Formula  Symmetry  Theory  Magnetic moment per atom [μB/atom]
Li2Mn(CO3)(PO4)  P2_1/m  r²SCAN+U  0.33
Ce3PdPt2InSn2  Amm2  r²SCAN  0.00
Rb4LiMn3Br12  Im-3m  r²SCAN+U+rVV10  0.70
Ba8Ag  I4/mmm  r²SCAN  0.00
Fr3VCl6·4H2O  Immm  r²SCAN+U  0.09
CsNaFeBr4  P-1  r²SCAN+U+rVV10  0.00
Y5Al3  I4/mcm  r²SCAN  0.14
Cu2NiO4  I4_1/a  r²SCAN+U  0.00
Ta2FeCo  Amm2  r²SCAN  0.03
Nb6PtSn  Pm-3  r²SCAN  0.16
V12FePt3  Pmmm  r²SCAN  0.00
NiIr  I4_1/amd  r²SCAN  0.00
RuPdPt14  P4/mmm  r²SCAN  0.00
Ni8ZnSn2  Immm  r²SCAN  0.19
Ti4Ir2Pt3  C2/m  r²SCAN  0.15
La5Ga  C2/m  r²SCAN  0.05
Sr2ZnGaN  P2_1/m  r²SCAN  0.00
Rb2UNpN4  P2/m  r²SCAN  0.38
Mn8Co2C  Pmmm  r²SCAN  0.00
Fe6GaAl  Cmmm  r²SCAN  1.81
Y6Co2Zn  Immm  r²SCAN  0.00
NaBa2Fe2N3  C2/c  r²SCAN  0.00
Ti7Zn3  C2/m  r²SCAN  0.00
C10H6Br2Cl2CuI2N2  C2/c  r²SCAN+rVV10  0.04